Simulation summary

* tetragonal In4AsPSb2 in #82: vdW-DF2 V/N 35 Å^3/atom
* rhombohedral Cu3C in #167: r²SCAN+rVV10 V/N 11 Å^3/atom
* rhombohedral CdSrICl3 in #160: optB88-vdW V/N 31 Å^3/atom
* orthorhombic Hf2Sb in #69: MACE-MPA-0 (machine-learned potential) V/N 22 Å^3/atom
* V3RuN in Pm-3m: r²SCAN V/N 12 Å^3/atom
* tetragonal Hf2ZrCu in #123: PBEsol V/N 19 Å^3/atom
* orthorhombic Mg3S2Se in #71: PBEsol V/N 18 Å^3/atom
* VZr2S3Se3 in P3m1: rVV10 V/N 23 Å^3/atom